Simulation summary

With r2SCAN+D3(BJ), we obtain for C₅H₁₀N₂Te₂ (space group C2/c) a hole eff. mass (directional harmonic avg.) of 1.004 m₀. With SCAN+rVV10, we obtain for C₉H₁₁ClN₂O (space group P1̄) (at p = 2 GPa) (remark: doubtful) a hole eff. mass (directional harmonic avg.) of 1.636 m₀. With r²SCAN, we obtain for PbCdSSe (space group Cm) (lattice parameters set to PbHgSSe values) a hole eff. mass (directional harmonic avg.) of 0.344 m₀. With LDA, we obtain for MgPb₃Se₂Te₂ (space group Cmmm) (remark: doubtful: the gap is so narrow that the bands may be inverted) a hole eff. mass (directional harmonic avg.) of 0.112 m₀. With r2SCAN+D3(BJ), we obtain for C6Al2Cl10N2S4 (space group P-1) (at 0.5 GPa) (remark: doubtful) a hole eff. mass (directional harmonic avg.) of 2.957 m₀. Calculations on the sodium silver aluminum hydride NaAg₂AlH₆ (space group Fm3̄m) with MS-B86bl yield a hole eff. mass (directional harmonic avg.) of 0.949 m₀. With WC, we obtain for silica (space group Cc) (remark: doubtful) a hole eff. mass (directional harmonic avg.) of 2.829 m₀. Calculations on C₂₄H₁₅NF₆O₈S₈ (space group P1̄) with rVV10 (remark: doubtful) yield a hole eff. mass (directional harmonic avg.) of 1.763 m₀. With optB88-vdW, we obtain for K2TaNbO6 (space group Cm) (remark: doubtful) a hole eff. mass (directional harmonic avg.) of 1.779 m₀. With mBEEF, we obtain for CuCPS (space group R3m) a hole eff. mass (directional harmonic avg.) of 0.578 m₀. Calculations on C2H18ZnN2O12S2 (space group P-1) (at 1 GPa) with LDA yield a hole eff. mass (directional harmonic avg.) of 4.563 m₀. With optPBE-vdW, we obtain for zinc-blende BeS (space group F-43m) (+1.5% biaxial strain in the (111) plane) a hole eff. mass (directional harmonic avg.) of 0.506 m₀, an E_strain of 4.370 meV/atom and a direction-averaged in-plane stress σip (positive for tension) of 3.178 GPa. Calculations on Pb6STe5 (space group C2/m) (-2% biaxial strain in the (010) plane) with r²SCAN yield a hole eff. mass (directional harmonic avg.) of 0.126 m₀, an E_strain of 7.529 meV/atom and a direction-averaged in-plane stress σip (positive for tension) of -1.849 GPa. With vdW-DF-C09, we obtain for ordered Mg₀.₅Hg₀.₂₅Zn₀.₂₅Se₀.₂₅Te₀.₇₅ (space group P1) a hole eff. mass (directional harmonic avg.) of 0.253 m₀. Calculations on ordered SnPbS₀.₅Se₁.₅ (space group P3m1) (at p = 3 GPa) with GGA-PBEsol yield a hole eff. mass (directional harmonic avg.) of 0.136 m₀. Calculations on C₅H₄N₂O₂ (space group P2₁/m) with r2SCAN+D3(BJ)-ATM (remark: doubtful) yield a hole eff. mass (directional harmonic avg.) of 8.159 m₀. Calculations on the cesium lithium zirconium selenide Cs₂Li₂ZrSe₄ (space group C222) with GGA-PBEsol yield a hole eff. mass (directional harmonic avg.) of 0.986 m₀, a GH of 10.84 GPa, a VRH Young's modulus of 26.78 GPa, a Poisson's ratio from the Hill-averaged bulk and shear moduli of 0.235 and a polycrystalline longitudinal sound velocity of 2.763 km/s. Calculations on ordered Zr₀.₇₅Ti₀.₂₅O₂ (space group Pmm2) with r²SCAN yield a hole eff. mass (directional harmonic avg.) of 1.611 m₀. Calculations on Zn2Cd3SeTe4 (space group Cm) with GGA-PBEsol yield a hole eff. mass (directional harmonic avg.) of 0.159 m₀. Calculations on NaBa2O6At (space group Fm-3m) with r²SCAN (remark: doubtful) yield a hole eff. mass (directional harmonic avg.) of 1.667 m₀. Calculations on fluorite calcium fluoride (-0.5% [111] uniaxial strain) with WC yield a hole eff. mass (directional harmonic avg.) of 1.964 m₀. Calculations on magnesium germanium arsenide (space group I4̄2d) (+1.2% equibiaxial strain in (100)) with GLLB-SC yield a hole eff. mass (directional harmonic avg.) of 0.217 m₀. Calculations on CdPb₄Se₃Te₂ (space group Cm) with LDA yield a hole eff. mass (directional harmonic avg.) of 0.174 m₀. Calculations on CdCN2 (space group R-3m) (-2.4% biaxial strain in the (0001) plane) with r²SCAN (remark: doubtful) yield a hole eff. mass (directional harmonic avg.) of 0.837 m₀. Calculations on the strontium calcium zinc phosphide SrCaZnP₂ (space group Cmc2₁) with r²SCAN yield a hole eff. mass (directional harmonic avg.) of 0.379 m₀. Calculations on the magnesium aluminum selenide Mg₂Al₂Se₅ (space group P3̄m1) (shear strain of +4.5% between the [11̄00] and [0001] directions) with TM yield a hole eff. mass (directional harmonic avg.) of 0.687 m₀. With TM, we obtain for ordered Hg₀.₅Mg₀.₅Se (space group Cmc2₁) (lattice parameters set to CdMgSe₂ values) a hole eff. mass (directional harmonic avg.) of 0.551 m₀. Calculations on W3MoS8 (space group Imm2) (at 4 GPa) with GFN1-xTB (tight binding) yield a hole eff. mass (directional harmonic avg.) of 0.659 m₀. With MS-PBEl, we obtain for Li2GeS3 (space group Imm2) a hole eff. mass (directional harmonic avg.) of 1.149 m₀. Calculations on TiGeO₄ (space group Cmmm) with LDA yield a hole eff. mass (directional harmonic avg.) of 1.625 m₀. Calculations on ordered W₀.₇₅Mo₀.₂₅Se₁.₅Te₀.₅ (space group Pmm2) with r2SCAN+D3(BJ) (remark: doubtful) yield a hole eff. mass (directional harmonic avg.) of 0.601 m₀. Calculations on ordered Sc₀.₈₇₅Al₀.₁₂₅N (space group Imm2) (at p = 8 GPa) with r²SCAN yield a hole eff. mass (directional harmonic avg.) of 0.369 m₀.